Simulation summary

When a nanosheet of monoclinic Cu2S2Se2W [P2] (1-layer-thick film) is calculated with PBE+D3(BJ), the ionization energy is 5.39 eV.